Calculations on LiBiCl$_{4}$ [C2/m] with PBE+D3(BJ) yield a mean distance from the Li site to its 6 nearest neighbours of 2.618 Å.